DFT results

We ran PBEsol ΔSCF on r2SCAN+rVV10 geometries on a surface Ru atom (bonded to H, O and 9 Ru; 1.1 Å below the adsorbate-free surface's top heavy atom) beside the adsorbed product of the step RuCp2 → C10H9Ru* + H* (RuCp2 dissociates at a C-H bond of a ring) on 0.25 ML O(hcp)/Ru(0001)-(2×2) (coverage 0.99 per nm²) (remark: its lab check passed, but had no case like this; the product may have lower forms) and found that its ruthenium 3d5/2 electron binding energy below the Fermi level after calibration against a single experimental peak is 279.97 eV and its Ru 3d5/2 relative binding energy (substrate line set to zero) is -0.02 eV.